{"compound": "aqueous oxidation of the Si-Si bond of SiH(OSiH3)(SiH3)-SiH3 (a cluster model of silicon's native oxide) by ClO⁻", "system": "one-step oxidation pathway at c_etchant = 1 M, model with 3 additional explicit H₂O", "method": "ωB97M-V/C-PCM//B3LYP-D4", "remark": "this method missed its lab check; the change with temperature is unreliable; only the oxidant's O transfer was searched, and its Cl transfer may be much faster", "log10 of the Eyring rate per bond in s⁻¹ (80 °C, 1 mol/L of etchant)": 5.2}
{"compound": "the aqueous cleavage of the Ga-As bond of Ga(OH)2(H2O)-AsH2 (a cluster model of GaAs) by HF", "system": "4 further explicit waters, etchant at 1 mol/L, a path on which the metal first binds the new group", "method": "r2SCAN-D4/SMD//B3LYP-D4", "remark": "this method missed its lab check; the change with temperature is unreliable; the metal has fewer neighbors than in many solids, so may react far more easily than its film; the metal may hold too few waters; ωB97M-V's barriers on metals are below measured ones", "log10 of the Eyring rate per bond in s⁻¹ (80 °C, 1 mol/L of etchant)": 2.4}
{"compound": "aqueous Al-N scission with H3PO4 as the etching species (Al(NH2)2(NH3)-NHAl(NH2)2(NH3) cluster for AlN)", "system": "1 M etchant, 3 more waters treated explicitly, bond from the metal to the incoming group forms first", "method": "r2SCAN-D4/SMD//B3LYP-D4", "remark": "this method missed its lab check; the change with temperature is unreliable; the metal has fewer neighbors than in many solids, so may react far more easily than its film; the metal may hold too few waters; ωB97M-V's barriers on metals are below measured ones; forms with a further bridge, which can be much lower, were left out", "log10 of the Eyring rate per bond in s⁻¹ (80 °C, 1 mol/L of etchant)": 4.1, "log10 of the Eyring rate per bond in s⁻¹ (160 °C, 1 mol/L of etchant)": 5.8}
{"compound": "the aqueous cleavage of the Si-O bond of Si(OH)3-OSi(CH3)3 (a cluster model of a silylated oxide or low-k film) by H3PO4", "system": "3 further explicit waters, etchant at 1 mol/L, associative path", "method": "ωB97M-V/C-PCM//B3LYP-D4", "remark": "this method missed its lab check; the change with temperature is unreliable", "log10 of the Eyring rate per bond in s⁻¹ (80 °C, 1 mol/L of etchant)": -1.0, "log10 of the Eyring rate per bond in s⁻¹ (160 °C, 1 mol/L of etchant)": -0.6}
{"compound": "aqueous cleavage of the Si-O bond of SiH2(SiH3)-OH (a cluster model of silicon) by acid hydrolysis with H3O⁺", "system": "associative pathway, 3 additional explicit waters, etchant concentration 1 mol/L", "method": "DLPNO-CCSD(T)/CBS//B3LYP-D4 plus ωB97M-V/SMD solvation", "remark": "this method missed its lab check; the change with temperature is unreliable; probably too high, as the hydronium must stay beside the bond", "log10 of the Eyring rate per bond in s⁻¹ (80 °C, 1 mol/L of etchant)": 3.7, "log10 of the Eyring rate per bond in s⁻¹ (160 °C, 1 mol/L of etchant)": 3.9}
{"compound": "aqueous-phase Si–O bond-breaking reaction between H3PO4 and Si(OH)3-OH", "system": "no added explicit waters, c(etchant) = 1 mol dm⁻³, via an associative pathway", "method": "PBE0-D3(BJ)/SMD//B3LYP-D4", "remark": "this method missed its lab check; the change with temperature is unreliable", "log10 of the Eyring rate per bond in s⁻¹ (80 °C, 1 mol/L of etchant)": 3.2, "log10 of the Eyring rate per bond in s⁻¹ (160 °C, 1 mol/L of etchant)": 3.3}
{"compound": "Si-Si scission by HF(aq) (Si model cluster: Si(SiH3)(OH)2-SiH3)", "system": "associative pathway, 2 additional explicit waters, etchant concentration 1 mol/L", "method": "r2SCAN-D4/SMD//B3LYP-D4", "remark": "this method missed its lab check; the change with temperature is unreliable", "log10 of the Eyring rate per bond in s⁻¹ (80 °C, 1 mol/L of etchant)": 0.5}
{"compound": "oxidation of the Ge-Ge bond in the GeH(GeH3)(OH)-GeH3 cluster (a model for germanium) by H2O2 in the presence of HF in aqueous medium", "system": "+3 explicit H2O, [preassociated etchant] = 1 M, stepwise oxidation", "method": "ωB97M-V/C-PCM//B3LYP-D4", "remark": "this method missed its lab check; the change with temperature is unreliable; ωB97M-V's barriers for Ge and SiGe are far above those from measured etch rates", "log10 of the Eyring rate per bond in s⁻¹ (80 °C, 1 mol/L of preassociated etchant)": -8.5}
{"compound": "aqueous AlF2(H2O)-OAl(OH)2(H2O) + HF2⁻ reaction (Al–O cleavage, Al2O3 cluster model)", "system": "1 M etchant, 3 more waters treated explicitly, bond from the metal to the incoming group forms first", "method": "LC-ωPBE-D3(BJ)/SMD//B3LYP-D4", "remark": "this method missed its lab check; the change with temperature is unreliable; the metal has fewer neighbors than in many solids, so may react far more easily than its film; the metal may hold too few waters; ωB97M-V's barriers on metals are below measured ones; forms with a further bridge, which can be much lower, were left out", "log10 of the Eyring rate per bond in s⁻¹ (80 °C, 1 mol/L of etchant)": 7.4}
{"compound": "aqueous Sc(OH)F(H2O)-OSc(OH)2(H2O) + OH⁻ reaction (Sc–O cleavage, Sc2O3 cluster model)", "system": "3 additional explicit water molecules, 1 M etchant, hydrolysis", "method": "PBE0-D3(BJ)/SMD//B3LYP-D4", "remark": "this method missed its lab check; the change with temperature is unreliable; the metal has fewer neighbors than in many solids, so may react far more easily than its film; the metal may hold too few waters; ωB97M-V's barriers on metals are below measured ones; forms with a further bridge, which can be much lower, were left out", "log10 of the Eyring rate per bond in s⁻¹ (80 °C, 1 mol/L of etchant)": 7.8}
{"compound": "aqueous cleavage of the Ge-Ge bond of GeH(GeH3)2-GeH3 (a cluster model of germanium) by F⁻ with NH4⁺", "system": "extra explicit H2O: 3, etchant: 1 mol/L, preassociated, pathway: direct, no adduct", "method": "LC-ωPBE-D3(BJ)/SMD//B3LYP-D4", "remark": "this method missed its lab check; the change with temperature is unreliable; ωB97M-V's barriers for Ge and SiGe are far above those from measured etch rates", "log10 of the Eyring rate per bond in s⁻¹ (80 °C, 1 mol/L of preassociated etchant)": -13.8}
{"compound": "aqueous Sn-O scission with HCl as the etching species (Sn(OH)-OSnOH cluster for SnO)", "system": "pathway with the new ligand coordinating to the metal first, 3 additional explicit waters, preformed etchant complex at 1 mol/L", "method": "LC-ωPBE-D3(BJ)/SMD//B3LYP-D4", "remark": "this method missed its lab check; the change with temperature is unreliable; rough, as its top isn't a saddle; the metal has fewer neighbors than in many solids, so may react far more easily than its film; the metal may hold too few waters; ωB97M-V's barriers on metals are below measured ones; forms with a further bridge, which can be much lower, were left out", "log10 of the Eyring rate per bond in s⁻¹ (80 °C, 1 mol/L of preassociated etchant)": 10.2}
{"compound": "the aqueous cleavage of the Ge-H bond of GeH2(SiH3)-H (a cluster model of SiGe) by acid hydrolysis with H3O⁺", "system": "3 further explicit waters, etchant at 1 mol/L, direct path with no adduct", "method": "r2SCAN-D4/SMD//B3LYP-D4", "remark": "this method missed its lab check; the change with temperature is unreliable; ωB97M-V's barriers for Ge and SiGe are far above those from measured etch rates", "log10 of the Eyring rate per bond in s⁻¹ (80 °C, 1 mol/L of etchant)": -8.6, "log10 of the Eyring rate per bond in s⁻¹ (160 °C, 1 mol/L of etchant)": -6.2}
{"compound": "the aqueous cleavage of the Si-C bond of SiF3-CH2Cl (a cluster model of a low-k film, as made or after a plasma) by HF", "system": "3 further explicit waters, etchant at 1 mol/L, associative path", "method": "PBE0-D3(BJ)/SMD//B3LYP-D4", "remark": "this method missed its lab check; the change with temperature is unreliable", "log10 of the Eyring rate per bond in s⁻¹ (80 °C, 1 mol/L of etchant)": -8.4}
{"compound": "aqueous cleavage of the Si-H bond of Si-H at a corner of a ten-atom cage cut from silicon and capped with H, as on a (111) face (a cluster model of silicon) by water (helped by NH3)", "system": "associative pathway, 3 additional explicit waters, etchant concentration 1 mol/L", "method": "r2SCAN-D4/SMD//B3LYP-D4", "remark": "this method missed its lab check; the change with temperature is unreliable", "log10 of the Eyring rate per bond in s⁻¹ (80 °C, 1 mol/L of etchant)": -4.2}
{"compound": "aqueous cleavage of the Si-O bond of Si-OH at a bridgehead of the cage Si(OSiH2O)3SiH (a cluster model of SiO2) by acid hydrolysis with H3O⁺", "system": "associative pathway, 3 additional explicit waters, etchant concentration 1 mol/L", "method": "PBE0-D3(BJ)/SMD//B3LYP-D4", "remark": "this method missed its lab check; the change with temperature is unreliable; probably too high, as the hydronium must stay beside the bond", "log10 of the Eyring rate per bond in s⁻¹ (80 °C, 1 mol/L of etchant)": -1.4, "log10 of the Eyring rate per bond in s⁻¹ (160 °C, 1 mol/L of etchant)": -0.7}
{"compound": "cleavage of the Si–O bond in SiH3-OH by OH⁻ in aqueous solution", "system": "associative pathway, 3 additional explicit waters, etchant concentration 1 mol/L", "method": "DLPNO-CCSD(T)/CBS//B3LYP-D4 plus ωB97M-V/SMD solvation", "remark": "this method missed its lab check; the change with temperature is unreliable", "log10 of the Eyring rate per bond in s⁻¹ (80 °C, 1 mol/L of etchant)": 4.5}
{"compound": "hydrolysis of the Si-Si bond in SiH2(SiH3)-SiH3 (a cluster model of silicon) in aqueous solution", "system": "direct pathway with no adduct intermediate, in pure water, 6 extra water molecules treated explicitly", "method": "LC-ωPBE-D3(BJ)/SMD//B3LYP-D4", "remark": "this method missed its lab check; the change with temperature is unreliable", "log10 of the Eyring rate per bond in s⁻¹ (80 °C, in pure water)": -7.0, "log10 of the Eyring rate per bond in s⁻¹ (160 °C, in pure water)": -4.9}
{"compound": "aqueous Ge-Se scission with HCl as the etching species (GeH2(OH)-SeGeH3 cluster for GeSe)", "system": "1 M pre-complexed etchant, +3 explicit H2O, associative route", "method": "PBE0-D3(BJ)/SMD//B3LYP-D4", "remark": "this method missed its lab check; the change with temperature is unreliable", "log10 of the Eyring rate per bond in s⁻¹ (80 °C, 1 mol/L of preassociated etchant)": 3.2}
{"compound": "the aqueous cleavage of the Si-O bond of Si(OSiH3)3-OH (a cluster model of SiO2) by HO2⁻ (keeping its O-O bond)", "system": "3 further explicit waters, etchant at 1 mol/L, associative path", "method": "r2SCAN-D4/SMD//B3LYP-D4", "remark": "this method missed its lab check; the change with temperature is unreliable", "log10 of the Eyring rate per bond in s⁻¹ (80 °C, 1 mol/L of etchant)": 2.6}
{"compound": "wet-etch step in which OH⁻(aq) cleaves the Si-Si bond of Si(OH)3-Si(OH)3 (cluster model of Si)", "system": "associative pathway, 3 additional explicit waters, etchant concentration 1 mol/L", "method": "PBE0-D3(BJ)/SMD//B3LYP-D4", "remark": "this method missed its lab check; the change with temperature is unreliable; B3LYP-D4 and ωB97M-V disagree, so the saddle may be misplaced", "log10 of the Eyring rate per bond in s⁻¹ (80 °C, 1 mol/L of etchant)": 3.6}
{"compound": "the aqueous cleavage of the Si-Ge bond of SiH2-Ge on an edge of a ten-atom cage cut from silicon and capped with H, as on a (100) face, with Si elsewhere (a cluster model of SiGe) by HF2⁻", "system": "3 further explicit waters, etchant at 1 mol/L, associative path", "method": "PBE0-D3(BJ)/SMD//B3LYP-D4", "remark": "this method missed its lab check; the change with temperature is unreliable; rough, as its top isn't a saddle; ωB97M-V's barriers for Ge and SiGe are far above those from measured etch rates", "log10 of the Eyring rate per bond in s⁻¹ (80 °C, 1 mol/L of etchant)": -0.7}
{"compound": "the aqueous cleavage of the Si-N bond of SiH(OH)2-NHSiH3 (a cluster model of silicon nitride) by H2F3⁻", "system": "3 further explicit waters, etchant at 1 mol/L, associative path", "method": "ωB97M-V/C-PCM//B3LYP-D4", "remark": "this method missed its lab check; the change with temperature is unreliable; ωB97M-V's Si-N barriers are far below those from measured etch rates", "log10 of the Eyring rate per bond in s⁻¹ (80 °C, 1 mol/L of etchant)": 3.4}
{"compound": "the aqueous cleavage of the Mo-O bond of MoO2(OH)-OMoO2OH (a cluster model of MoO3) by NH3", "system": "3 further explicit waters, etchant at 1 mol/L, a path on which the metal first binds the new group", "method": "PBE0-D3(BJ)/SMD//B3LYP-D4", "remark": "this method missed its lab check; the change with temperature is unreliable; B3LYP-D4 and ωB97M-V disagree, so the saddle may be misplaced; the metal has fewer neighbors than in many solids, so may react far more easily than its film; the metal may hold too few waters; ωB97M-V's barriers on metals are below measured ones; forms with a further bridge, which can be much lower, were left out", "log10 of the Eyring rate per bond in s⁻¹ (80 °C, 1 mol/L of etchant)": -0.4}
{"compound": "Si-Si scission by HF(aq) (Si model cluster: SiF3-SiH(SiH3)2)", "system": "associative pathway, 3 additional explicit waters, etchant concentration 1 mol/L", "method": "r2SCAN-D4/SMD//B3LYP-D4", "remark": "this method missed its lab check; the change with temperature is unreliable; B3LYP-D4 and ωB97M-V disagree, so the saddle may be misplaced; a lower path may exist", "log10 of the Eyring rate per bond in s⁻¹ (80 °C, 1 mol/L of etchant)": 0.3}
{"compound": "the aqueous oxidation of the Si-Si bond of SiH(SiH3)F-SiH3 (a cluster model of silicon) by H2O2 with HCl", "system": "3 further explicit waters, etchant at 1 mol/L, its parts already together, multistep oxidation", "method": "DLPNO-CCSD(T)/CBS//B3LYP-D4 plus ωB97M-V/SMD solvation", "remark": "this method missed its lab check; the change with temperature is unreliable", "log10 of the Eyring rate per bond in s⁻¹ (80 °C, 1 mol/L of preassociated etchant)": -3.4}
{"compound": "aqueous wet-etch step in which water, with help from NH3, breaks the Si-C bond of the low-k OSG model Si(OSiH3)(OH)2-CH3", "system": "associative pathway, 3 additional explicit waters, etchant concentration 1 mol/L", "method": "LC-ωPBE-D3(BJ)/SMD//B3LYP-D4", "remark": "this method missed its lab check; the change with temperature is unreliable", "log10 of the Eyring rate per bond in s⁻¹ (80 °C, 1 mol/L of etchant)": -12.3}
{"compound": "aqueous reaction in which F⁻ breaks the Ge-Ge bond of the Ge model cluster Ge(OH)2F-GeH3", "system": "associative pathway, 3 additional explicit waters, etchant concentration 1 mol/L", "method": "ωB97M-V/C-PCM//B3LYP-D4", "remark": "this method missed its lab check; the change with temperature is unreliable; B3LYP-D4 and ωB97M-V disagree, so the saddle may be misplaced; a lower path may exist; ωB97M-V's barriers for Ge and SiGe are far above those from measured etch rates", "log10 of the Eyring rate per bond in s⁻¹ (80 °C, 1 mol/L of etchant)": -6.2}
{"compound": "the aqueous oxidation of the Si-H bond of Si(SiH3)F2-H (a cluster model of silicon) by ClO⁻", "system": "3 further explicit waters, etchant at 1 mol/L, multistep oxidation", "method": "PBE0-D3(BJ)/SMD//B3LYP-D4", "remark": "this method missed its lab check; the change with temperature is unreliable; only the oxidant's O transfer was searched, and its Cl transfer may be much faster", "log10 of the Eyring rate per bond in s⁻¹ (80 °C, 1 mol/L of etchant)": 5.5}
{"compound": "aqueous cleavage of the Si-N bond of Si(SiH3)2(NH2)-NHSiH3 (a cluster model of silicon-rich nitride) by F⁻", "system": "associative pathway, 3 additional explicit waters, etchant concentration 1 mol/L", "method": "LC-ωPBE-D3(BJ)/SMD//B3LYP-D4", "remark": "this method missed its lab check; the change with temperature is unreliable; rough, as its top isn't a saddle; ωB97M-V's Si-N barriers are far below those from measured etch rates", "log10 of the Eyring rate per bond in s⁻¹ (80 °C, 1 mol/L of etchant)": -1.8}
{"compound": "the aqueous cleavage of the W-N bond of WO2(OH)-NHWO2OH (a cluster model of the oxidised surface of a nitride of W) by acid hydrolysis with H3O⁺", "system": "3 further explicit waters, etchant at 1 mol/L, hydrolysis", "method": "r2SCAN-D4/SMD//B3LYP-D4", "remark": "this method missed its lab check; the change with temperature is unreliable; the metal has fewer neighbors than in many solids, so may react far more easily than its film; the metal may hold too few waters; ωB97M-V's barriers on metals are below measured ones; forms with a further bridge, which can be much lower, were left out", "log10 of the Eyring rate per bond in s⁻¹ (80 °C, 1 mol/L of etchant)": 7.3, "log10 of the Eyring rate per bond in s⁻¹ (160 °C, 1 mol/L of etchant)": 8.3}
{"compound": "reaction in water in which HF, acting with H3PO4, cleaves the Si–N bond of a Si(CH3)(NH2)2-NHSiH3 cluster used to model SiCN", "system": "1 M pre-complexed etchant, +3 explicit H2O, associative route", "method": "ωB97M-V/C-PCM//B3LYP-D4", "remark": "this method missed its lab check; the change with temperature is unreliable; probably overstates the barrier, as another protonated group would leave first; another of the molecules may react from a side branch more easily; ωB97M-V's Si-N barriers are far below those from measured etch rates", "log10 of the Eyring rate per bond in s⁻¹ (80 °C, 1 mol/L of preassociated etchant)": 5.3, "log10 of the Eyring rate per bond in s⁻¹ (160 °C, 1 mol/L of preassociated etchant)": 6.7}